GGA-PBEsol predicts that Ir<sub>8</sub>Ag<sub>5</sub>Rh (space group Amm2, no. 38) has an enthalpy of formation of 0.2 eV per atom.
DFT-LDA predicts that Ir substituting for Ru in NbRuNiAl (space group I-4m2) (1 in 8) (remark: doubtful: it includes the strain energy of another functional's geometry) has an energy of substitution of -0.5 eV.
DFT-LDA predicts that a neutral missing O atom (next to 1 Fe) in LiFePb<sub>2</sub>O<sub>6</sub> (space group R3, no. 146) (40-atom cell) has a DOS within ~0.4 eV of E<sub>F</sub> of 0.338 states/eV per atom, a spin polarization around the Fermi energy of -41.61 %, a M<sub>tot</sub> per cell of 8.063 μ_B and a largest on-site spin moment of 2.582 μ_B.
GGA-PBEsol predicts that the CoCrO<sub>4</sub> (110) surface (space group Cmcm, no. 63) (4.5 Å film) (remark: doubtful) has a surface energy per unit area of 0.5 J/m2.
r²SCAN gives the ordered Mg<sub>0.25</sub>Hg<sub>0.25</sub>Zn<sub>0.5</sub>Te (11-20) surface (space group P3m1, no. 156) (4.4 Å film) an EA of 3.1 eV.
HSE gives a substitutional Si impurity at the Al site in ordered CaGa<sub>0.5</sub>Al<sub>0.5</sub> (space group Cmcm, no. 63) (1 in 8) (remark: doubtful: it includes the strain energy of another functional's geometry) an energy of substitution of 0.2 eV.
r²SCAN predicts that a (100)-oriented slab of Sc<sub>3</sub>SiSe (about 15 Å thick (on the ordered crystal's own axes)) has a work function Φ of 3.0 eV.
LDA (VWN) gives Mg substituting for Sn in L12 Pd3Sn (space group Pm-3m) (1 in 8) a largest on-site spin moment of 0.000 μ_B.
r²SCAN predicts that a substitutional Ta impurity at the vanadium site in MgCuVO<sub>4</sub> (space group Cmcm, no. 63) (1 in 4) has a theoretical widest band gap in the vicinity of the Fermi level of 1.447 eV and a theoretical gap between the highest occupied and lowest unoccupied levels of 1.447 eV.
GGA-PBEsol gives a substitutional Al impurity at the Ga site in MgPt<sub>5</sub>Ga (space group P4/mmm, no. 123) (1 in 4) a DOS within ~0.4 eV of E<sub>F</sub> of 0.759 states/eV per atom.
vdW-DF3-opt1 predicts that RhSn<sub>2</sub> (space group Fm-3m, no. 225) has a DOS within ~0.2 eV of E<sub>F</sub> of 0.408 states/eV per atom and a ⟨v<sub>F</sub>⟩ of 7.998 10⁵ m/s.
GAM gives Se substituting for O (next to 4 Gd) in Gd2Sn2O7 (space group Fd-3m) (1 in 28) a M<sub>tot</sub> per cell of 56 μ_B and a largest on-site spin moment of 6.753 μ_B.